compound & system & functional & remark & isotropic ¹¹⁹Sn hyperfine coupling a [MHz] & axial ¹¹⁹Sn hyperfine coupling b (A∥ = a + 2b) [MHz] \\
\hline
rutile SnO2 & iron on the tin site (Fe_Sn), charge +1, spin 3/2, about D2h symmetry, nucleus: Sn with 6 O at 2.05 to 2.12 Å, 3.69 Å from the atom with the most spin, mean of 4 alike & DD-PBE0 on HSE06 geometries & the ground state is unsure; the isotropic part lacks core polarization & -23.3 & -0.72 \\